First-principles data

When In2Ga6AsPSb6 (Imm2) is calculated with LDA (remark: doubtful: it includes the strain energy of another functional's geometry), the alloy formation enthalpy from the Amm2 parent compounds InGa3PSb3 and InGa3AsSb3 is 0.168 meV/atom.